| Crystal | System | Method | Remark | Surface energy σ (mean of both faces, relative to the crystal and free H2O at 0 K) [J/m²] | ΔE_ads per H₂O vs. the bare slab (exothermic if negative) [eV] |
|---|---|---|---|---|---|
| a free-standing (101) film of 8 cation layers cut from monoclinic (P21/c) Hf0.5Zr0.5O2 | Hf and Zr in alternate planes, with 2 H2O taken up on each face per 41 Å² cell | r2SCAN on r2SCAN+rVV10 geometries | the same calculation in r2SCAN+rVV10 missed its lab check | 0.32 | -1.854 |